r²SCAN with semicore states gives an O atom (bonded to 2 In and 1 Ga at 1.78 to 2.12 Å) in In-Ga-O in the amorphous phase (In:Ga at. ratio 1:2) (quenched structure 8, no defects) (remark: such values missed their lab check; a learned potential made the glass) a quadrupole coupling C_Q of ¹⁷O of 5.61 MHz.

LC-ωPBE-D3(BJ)/SMD//B3LYP-D4 with no outer waters predicts that the aqueous conversion of [Fe(C3H2O4)2(H2O)2]²⁻ (octahedral, quintet, ligand bound by 4 carboxyl O) to [Fe(C3H2O4)2(H2O)]²⁻ (square pyramidal, quintet, ligand bound by 4 carboxyl O) (balanced by liquid water; ligand, in any protonation state: malonate) (remark: not checked against measurements) has a standard Gibbs energy change at 25 °C of 2.3 kJ/mol.

DFT-PBEsol gives diffusion of the pair of substitutional Sn and a vacancy on Si sites along the (110) twin boundary in MnP-type NiSi (remark: not checked against measurements) a segregation energy from the same defect in bulk NiSi (negative if bound) of -1.13 eV.

hybrid DFT (HSE06) gives the magnesium-phosphorus pair (Mg_Si–P_C) in 4H-carborundum (P6₃mc, no. 186) (4H polytype, charge +1, spin 1, on the quasi-cubic site of C and the quasi-cubic site of Si, about Cs symmetry, nucleus: Mg with 4 C at 2.02 to 2.44 Å and 1 P at 2.36 Å, part of the defect, 2.11 Å from the atom with the most spin) a quadrupole coupling eQVzz/h of ²⁵Mg of -13.5 MHz, a field-gradient asymmetry η of 0.11, a net spin on the atom (in its Voronoi cell) of 0.102 electrons, a net s spin on the atom (in its PAW sphere) of 0.003 electrons, a net p spin on the atom (in its PAW sphere) of 0.028 electrons and a net d spin on the atom (in its PAW sphere) of 0.014 electrons.